Simulation summary

## Al$_2$CdSe$_3$Te (space group P1, no. 1)
DFT (PBEsol) results
shear modulus (Hill average): 18.97 GPa
Young's modulus (Hill average): 48.15 GPa
highest zone-centre vibration of the computed cell: 361.0 cm⁻¹
Poisson's ratio (Hill average): 0.269
longitudinal speed of sound in a polycrystal: 3.581 km/s
transverse speed of sound in a polycrystal: 2.013 km/s

## AlZn$_2$PdY (space group Imm2, no. 44)
HSEsol results
calculated band gap: 0.00 eV

## Sc$_2$Se$_3$ (space group R$\bar{3}$, no. 148)
DFT (PBEsol) results
volume: 23.7 Å³ per atom

## ZrSn$_2$S$_3$Se$_3$ (space group P3m1, no. 156), under 2 GPa
HSE06+D3(BJ) results
calculated smallest direct gap: 1.509 eV